- Mg2LaCd3 [Amm2]: BLYP (remark: doubtful: it includes the strain energy of another functional's geometry) energy of mixing from MgLa2 and MgCd2 in the I4/mmm structure -135.2 meV/atom
- MgLaCd intermetallic [Cmcm, No. 63]: TM (remark: doubtful: the cell and its end members may not have kept one structure) energy of mixing from MgLa2 and MgCd2 in the I4/mmm structure -145.9 meV/atom